Calculated properties

formula; space group; system; functional; remark; formation enthalpy [eV]
Ti2HgBr4; C2/m; V_Ti (q = 0) defect, relative to the pure elements, supercell of 28 atoms; DFT (r2SCAN); doubtful: it includes the strain energy of another functional's geometry; 1.41
LaCu4Ga6; P-6m2; V_Ga (q = 0) defect (12-fold site), relative to the pure elements, supercell of 33 atoms; PET-OMat-S (machine-learned potential); -; 0.82
MgLa4Zn; P4/mmm; Mg_Zn (q = 0) defect, relative to the pure elements, supercell of 24 atoms; PET-OMat-S (machine-learned potential); -; 0.58
ZrMnRh2; P4/mmm; neutral Rh-on-Mn antisite, 32-atom cell, from the pure elements; DFT (PBEsol); not the ground state; -0.32
In2GaAs3; P21; neutral Ga-on-In antisite (site 1 of 2), 24-atom cell, from the pure elements; r²SCAN+D4; doubtful: it includes the strain energy of another functional's geometry; 0.07
KTl2TaSe4; I-42m; neutral Tl-on-K antisite, 32-atom cell, from the pure elements; hybrid DFT (HSE06); doubtful: it includes the strain energy of another functional's geometry; 1.53
La2Au3AgAl4; P-4m2; Ag_Au (q = 0) defect (5-fold site), relative to the pure elements, supercell of 30 atoms; r²SCAN+SOC; doubtful: it includes the strain energy of another functional's geometry; 1.40
MgLa3Ag4; P4/mmm; neutral Mg-on-La antisite (12-fold site), 32-atom cell, from the pure elements; DFT (r2SCAN); doubtful: the cell's symmetry or starting geometry may have kept it from a lower structure; 0.19
Hf5IrNi2; Fmmm; neutral Ir-on-Ni antisite, 32-atom cell, from the pure elements; vdW-DF2; doubtful: it includes the strain energy of another functional's geometry; -0.58
W4STe7; Pm; S_Te (q = 0) defect (site 5 of 7), relative to the pure elements, supercell of 24 atoms; rVV10; -; -1.27
RuPdGaAl; Pmmm; Ru_Al (q = 0) defect, relative to the pure elements, supercell of 32 atoms; hybrid DFT (HSE06); doubtful: it includes the strain energy of another functional's geometry; 3.58
Ni6AuZn5; P2/m; Au_Ni (q = 0) defect (next to 2 Au, 4 Ni and 6 Zn), relative to the pure elements, supercell of 24 atoms; hybrid DFT (HSE06); doubtful: it includes the strain energy of another functional's geometry; 0.50
K2SnTeO6; R3; K_i (q = 0) defect, relative to the pure elements, supercell of 40 atoms; DFT (PBEsol); -; -0.27
MnPd12Sb3; P4/mmm; V_Pd (q = 0) defect (site 4 of 5), relative to the pure elements, supercell of 32 atoms; SevenNet-l3i5 (machine-learned potential); -; 0.92
Sc4Ru3Si; P4/mmm; neutral Ru-on-Si antisite, 32-atom cell, from the pure elements; hybrid DFT (HSE06); doubtful: it includes the strain energy of another functional's geometry; 0.55
Zn8S3Se5; R3m; V_S (q = 0) defect (site 1 of 3), relative to the pure elements, supercell of 48 atoms; hybrid DFT (HSE06); -; 3.98
La2Pt4InSi3; P-4m2; neutral Pt vacancy (site 2 of 3), 30-atom cell, from the pure elements; r²SCAN+SOC; doubtful: it includes the strain energy of another functional's geometry; 1.71
Zr4ZnO2; P21/m; Zn_i (q = 0) defect, relative to the pure elements, supercell of 28 atoms; DFT (r2SCAN); -; 3.79
Ru2InSn; P4/mmm; neutral In vacancy, 32-atom cell, from the pure elements; DFT (PBEsol); doubtful; 3.02
ScTaC2; Pmmn; V_Ta (q = 0) defect, relative to the pure elements, supercell of 32 atoms; DFT (r2SCAN); -; 9.57
Sr5Ag3; Fmmm; Ag_i (q = 0) defect, 32-atom simulation cell, Sr-rich chemical potentials; DFT (PBEsol); -; 1.05
Fe2AlSi; Pm-3m; Si_Al (q = 0) defect (8-fold site), relative to the pure elements, supercell of 32 atoms; MACE-MPA-0 (machine-learned potential); -; -0.41
VW3Cr2B4; C2; Vac_W (q = 0) defect (site 1 of 2), relative to the pure elements, supercell of 30 atoms; r²SCAN+SOC; doubtful: it includes the strain energy of another functional's geometry; 2.91
MnN4H8Cl2; C2/m; V_Cl (q = 0) defect, relative to the pure elements, supercell of 45 atoms; DFT (r2SCAN); -; 4.50
Ga2Se3; C2/m; Se_i (q = 0) defect, 30-atom simulation cell, Ga-rich chemical potentials; HSE06+D3(BJ); doubtful: it includes the strain energy of another functional's geometry; 1.77
W3MoMn8; P3m1; W_Mn (q = 0) defect (site 1 of 4), relative to the pure elements, supercell of 36 atoms; DFT (r2SCAN); -; 0.79
In5N2P2Sb; I-4m2; V_In (q = 0) defect (next to 4 P), relative to the pure elements, supercell of 30 atoms; TM; doubtful: it includes the strain energy of another functional's geometry; 2.58
Mg2Cd5ZnS8; Cm; Mg_i (q = 0) defect, relative to the pure elements, supercell of 32 atoms; BLYP; doubtful: it includes the strain energy of another functional's geometry; 1.80
GaAl7As8; Amm2; As_Al (q = 0) defect (site 1 of 4), relative to the pure elements, supercell of 64 atoms; DFT (PBEsol); -; 2.25
SrCaPt8B2; P-31m; V_Pt (q = 0) defect (6-fold site), relative to the pure elements, supercell of 36 atoms; PET-OMAD-S (machine-learned potential); -; 0.70
Y2Ni3ZnGa4; P-4m2; Zn_Ni (q = 0) defect (4-fold site), relative to the pure elements, supercell of 30 atoms; DFT (PBEsol); -; 0.01
ScInGaN3; C2; O_i (q = 0) defect, relative to the pure elements, supercell of 36 atoms; OFR2; doubtful: it includes the strain energy of another functional's geometry; 0.00